Simulation summary

At the r²SCAN level, InAlPAs (Pmm2) (+3% biaxial strain in the (001) plane) shows a strain energy per atom of 13.55 meV per atom and a mean in-plane stress σ_∥ (positive = tensile) of 2.919 GPa. At the PBEsol level, Zn3MoO6 (R3) (+2% biaxial strain in the (0001) plane) shows a strain energy per atom of 4.726 meV per atom. According to PET-MAD-S 1.6 (machine-learned potential), baddeleyite-type titanium dioxide (-1.5% biaxial strain in the (001) plane) has a strain energy per atom of 4.468 meV per atom and a mean in-plane stress σ_∥ (positive = tensile) of -5.312 GPa. According to r²SCAN, Lu3CuO6 (P-1) (+3% uniaxial strain along [100], other dimensions held) has a strain energy per atom of 8.441 meV per atom and an applied uniaxial stress (σ > 0 for tension) of 7.184 GPa. At the r2SCAN+D3(BJ) level, Sr2SnO4 (Cmce) (-3% biaxial strain in the (100) plane, other dimensions held) shows a strain energy per atom of 28.63 meV per atom and a mean in-plane stress σ_∥ (positive = tensile) of -11.18 GPa. At the r²SCAN level, Cd3Zn3SeTe5 (P3m1) (+1% uniaxial strain along [0001]) shows a strain energy per atom of 0.707 meV per atom and an applied uniaxial stress (σ > 0 for tension) of 0.736 GPa. According to PBEsol, BeAl2Te3Se (P1) (-1.5% uniaxial strain along [100]) has a strain energy per atom of 0.763 meV per atom and an applied uniaxial stress (σ > 0 for tension) of -0.602 GPa. According to LDA, thortveitite (Sc2Si2O7) (C2/m) (-3% biaxial strain in the (100) plane) has a strain energy per atom of 15.83 meV per atom and a mean in-plane stress σ_∥ (positive = tensile) of -7.269 GPa. According to PBEsol, K2Cd2OSe2 (C2/m) (-3% biaxial strain in the (010) plane) has a strain energy per atom of 7.584 meV per atom and a mean in-plane stress σ_∥ (positive = tensile) of -1.686 GPa. At the rVV10 level, Y2O2BrI (P4mm) (+2.25% shear strain between [110] and [001]) shows a strain energy per atom of 0.483 meV per atom and a shear stress τ of 0.309 GPa. According to r²SCAN, LuMoO4Br (P-1) (-1.6% uniaxial strain along [001]) has a strain energy per atom of 1.470 meV per atom and an applied uniaxial stress (σ > 0 for tension) of -1.708 GPa. According to PBEsol, B2NAs (P-4m2) (+1.6% uniaxial strain along [001], other dimensions held) has a strain energy per atom of 3.224 meV per atom and an applied uniaxial stress (σ > 0 for tension) of 7.003 GPa. According to PET-OMat-S (machine-learned potential), Rb2PtSe2 (Immm) (+2.4% biaxial strain in the (100) plane) has a strain energy per atom of 5.220 meV per atom and a mean in-plane stress σ_∥ (positive = tensile) of 1.095 GPa. At the optB88-vdW level, ordered Si0.5Ge0.25Sn0.25 (Fmm2) (+1% uniaxial strain along [001]) shows a strain energy per atom of 0.653 meV per atom and an applied uniaxial stress (σ > 0 for tension) of 0.812 GPa. According to PBEsol, NaIn3P2Te2 (P-4m2) (-2% biaxial strain in the (001) plane) has a strain energy per atom of 4.728 meV per atom and a mean in-plane stress σ_∥ (positive = tensile) of -1.257 GPa. According to PET-OMat-S (machine-learned potential), zinc-blende beryllium selenide (F-43m) (+0.5% biaxial strain in the (001) plane) has a strain energy per atom of 0.326 meV per atom and a mean in-plane stress σ_∥ (positive = tensile) of 0.636 GPa.